Task: estimate the r2SCAN+rVV10 result for the $\mathrm{Ru_{i}}$ defect in ordered GeSe$_{0.25}$S$_{0.75}$ in P-1, no. 2 (an ordered alloy).
Answer: QTAIM charge of the Ru atom with the defect in the +2 charge state 0.14 e, QTAIM charge of the Ru atom with the defect in the +1 charge state 0.13 e, QTAIM charge of the Ru atom with the defect in the 0 charge state 0.03 e, QTAIM charge of the Ru atom with the defect in the -1 charge state -0.01 e and QTAIM charge of the Ru atom with the defect in the -2 charge state -0.09 e